HSE06 run on Al4Pt5Cu3Ru2 (space group Amm2, no. 38) (remark: doubtful: it includes the strain energy of another functional's geometry) finished: RuCu4Al2–RuPt4Al2 mixing energy (I4mm endmembers as reference) = -159.1 meV atom⁻¹